Task: estimate the r²SCAN result for a Zn atom (bonded to 4 O at 1.93 to 2.00 Å) in amorphous InGaZnO₄ with a low mass density of 4.75 g cm⁻³ (no defects, quench #1) (remark: such values missed their lab check; a learned potential made the glass).
Answer: electric quadrupole interaction constant C_Q(⁶⁷Zn) 34.7 MHz and electric field gradient asymmetry parameter 0.25